Within GGA-PBEsol, In substituting for Ge in Mg2SnGeO6 (R3) (1 in 4) is found to have a substitution energy of 2.98 eV.
Within LDA, Mn2AsPO8 (Amm2) is found to have a magnetic moment of 0.67 μB per atom.
Within GGA-PBE, silicon on the antimony site (site 1 of 2) in Al6Sb4AsP (#3) (1-in-8 replacement) is found to have a lattice constant a of 5.955 Å, a lattice constant b of 5.955 Å, a lattice constant c of 9.527 Å, a mean distance from the doped site to its 4 nearest neighbours of 2.452 Å and a change in volume per atom of -2.208 %.
Within r²SCAN, CuPt-ordered GaAlAs2(11-20) (8.1 Å thick film) is found to have a surface energy of 0.78 J/m².
Within PET-OMat-S (machine-learned potential), a neutral aluminum monovacancy in GaAlP2 (#160) (relative to the pure elements, supercell of 28 atoms) is found to have a formation energy of 2.85 eV.
Germanium on the silicon site (6-fold site) in NbReSi (#157) (1-in-9 replacement) was studied in r2SCAN+SOC (remark: doubtful: it includes the strain energy of another functional's geometry), where its substitution energy equals 1.08 eV.
Within RPBE, sodium zinc antimonide(1 0 0) (#129) (11.0 Å thick film) (remark: doubtful: it includes the strain energy of another functional's geometry) is found to have a surface energy of 0.36 J/m².
Within SCAN, a neutral aluminum antisite on the copper site in CoCuAl4 (#123) (24-site supercell) is found to have a density of states within about 0.4 eV of the Fermi level of 0.429 states/eV per atom.